DFT (r2SCAN) predicts that Cd5HgS3TeSe2 [Cm] (-2.4% biaxial strain in the (001) plane) has an energy relative to the unstrained cell of 7.128 meV/atom and a mean in-plane stress, positive in tension of -1.606 GPa.
PET-OMAD-S (machine-learned potential) gives Sc2O3 [Pbca, no. 61] (+1.2% isotropic strain within the (100) plane) an energy relative to the unstrained cell of 2.997 meV/atom and a mean in-plane stress, positive in tension of 3.502 GPa.
PET-OMat-S (machine-learned potential) predicts that Li8Cu [I4/mmm, no. 139] (+2% (100) biaxial strain, out-of-plane dimension fixed) has an energy relative to the unstrained cell of 1.789 meV/atom and a mean in-plane stress, positive in tension of 0.786 GPa.
MACE-MPA-0 (machine-learned potential) gives CuIrAl10 [Pmmm, no. 47] (+4.5% [010]/[001] shear strain) an energy relative to the unstrained cell of 2.542 meV/atom and a shear stress of 1.166 GPa.
EAM (force field) gives Ti3MoAl2 [Cmmm, no. 65] (-1.5% isotropic strain within the (100) plane) an energy relative to the unstrained cell of 4.473 meV/atom and a mean in-plane stress, positive in tension of -2.798 GPa.
rev-vdW-DF2 gives ScSiSe3 [R-3, no. 148] (+4.5% (0001) biaxial strain, out-of-plane dimension fixed) an energy relative to the unstrained cell of 33.90 meV/atom and a mean in-plane stress, positive in tension of 4.688 GPa.
PET-MAD-S 1.6 (machine-learned potential) gives ordered Hf0.5Ti0.5GeO4 [I-4, no. 82] (+1.6% isotropic strain within the (001) plane) an energy relative to the unstrained cell of 7.623 meV/atom and a mean in-plane stress, positive in tension of 7.538 GPa.
GFN1-xTB (tight binding) gives ordered Ga0.75Al0.25P0.5As0.5 [Fmm2, no. 42] (+1.5% isotropic strain within the (100) plane) an energy relative to the unstrained cell of 4.049 meV/atom and a mean in-plane stress, positive in tension of 1.883 GPa.
DFT (r2SCAN) predicts that K5AgO2Se [P4/mmm, no. 123] (uniaxial strain ∥ [001]: +2%) has an energy relative to the unstrained cell of 1.813 meV/atom and a uniaxial stress, positive in tension of 0.974 GPa.
PET-OMat-S (machine-learned potential) gives ordered Cs0.5Rb0.5NaCdO2 [C2, no. 5] (-1.2% isotropic strain within the (001) plane) an energy relative to the unstrained cell of 1.166 meV/atom and a mean in-plane stress, positive in tension of -0.803 GPa.
r2SCAN+D3(BJ) predicts that ordered BiSbS0.5Te2.5 [P2/m, no. 10] (+0.5% isotropic strain within the (001) plane) has an energy relative to the unstrained cell of 0.357 meV/atom and a mean in-plane stress, positive in tension of 0.367 GPa.
EAM (force field) predicts that Pd3Ag2 [P4/mmm, no. 123] (+2% isotropic strain within the (001) plane) has an energy relative to the unstrained cell of 4.030 meV/atom and a mean in-plane stress, positive in tension of 1.933 GPa.